DFT results

crystal, space group, functional, remark, ΔEf [eV per atom]
Hf2ZrS2Se4, "C2/m, #12", LDA, doubtful: it includes the strain energy of another functional's geometry, -1.45